Simulation summary

1. Zn4Si (Im-3m): PBEsol ΔH_f 0.31 eV per atom
2. NaLuTe2 (R-3m): LDA+SOC (remark: doubtful: it includes the strain energy of another functional's geometry) ΔH_f -1.21 eV per atom
3. NaZnSeH (R-3m): r2SCAN+D4 ΔH_f -0.71 eV per atom
4. ordered Cd0.6Hg0.4Se (R3m): PBEsol ΔH_f -0.42 eV per atom
5. Y6Zn4GaSn (C2/m): r2SCAN ΔH_f -0.53 eV per atom
6. ZrTiN (Cmmm): RPA@r2SCAN ΔH_f -1.28 eV per atom
7. TiTaCSi (Pmm2): PET-MAD-S 1.6 (machine-learned potential) ΔH_f -0.34 eV per atom
8. LaAlGe (P-6m2): AM05+SOC ΔH_f -0.71 eV per atom
9. ordered PbS0.75Se0.25 (I4/mmm): PET-MAD-S 1.6 (machine-learned potential) ΔH_f -0.70 eV per atom
10. MgCd2Zn3Se6 (Pmm2): PET-OMAD-S+D3(BJ) (machine-learned potential) ΔH_f -0.65 eV per atom
11. RhNi2Mg3 (P4/mmm): HSE06 ΔH_f -0.34 eV per atom
12. alpha-LiMgP: PET-OMAD-S (machine-learned potential) ΔH_f -0.77 eV per atom